Au3In4Sn2 (space group P-3m1) | GGA-PBE | density of states within about 0.2 eV of the Fermi level 0.357 states/eV per atom
Ga6LaPd (space group P4/mmm), (110) biaxial strain, ε = -3.6% | GGA-PBE | density of states within about 0.2 eV of the Fermi level 0.283 states/eV per atom | mean in-plane stress, positive in tension -4.091 GPa
ReMoO6 (space group P4/mmm) | GGA-PBEsol | density of states within about 0.2 eV of the Fermi level 0.158 states/eV per atom
CdHgSe2 (space group P4/mmm), initial space group P4/mmm | LAK | density of states within about 0.2 eV of the Fermi level 0.268 states/eV per atom | mean Fermi velocity 5.150 10⁵ m/s
Se2Te4Ti3 (space group P3m1) | vdW-DF | density of states within about 0.2 eV of the Fermi level 0.404 states/eV per atom
KYMo2O6 (space group P4/mmm) | GGA-PBE | density of states within about 0.2 eV of the Fermi level 0.385 states/eV per atom
cubic NbO3Sr | BLYP | density of states within about 0.2 eV of the Fermi level 0.266 states/eV per atom
Ta5Al2C3 (space group R-3m), -1% biaxial strain in the (0001) plane | BLYP | density of states within about 0.2 eV of the Fermi level 0.179 states/eV per atom
MoSiC2 (space group P3m1) | r²SCAN (remark: doubtful: the average over energy may be far from the value at the Fermi level itself, and can even change the other way) | density of states within about 0.2 eV of the Fermi level 0.285 states/eV per atom
CrNbSe4 (space group Cmmm), on the lattice of CrNbS4 | GGA-PBEsol | density of states within about 0.2 eV of the Fermi level 0.595 states/eV per atom | spin polarisation near the Fermi level 12.85 % | largest spin moment on one atom 1.573 μB
SSe3Sn2 (space group P3m1) | optB88-vdW | density of states within about 0.2 eV of the Fermi level 0.506 states/eV per atom
Ti2CN (space group Pmm2), -1.2% biaxial strain in the (100) plane | LDA | density of states within about 0.2 eV of the Fermi level 0.765 states/eV per atom | mean Fermi velocity 2.319 10⁵ m/s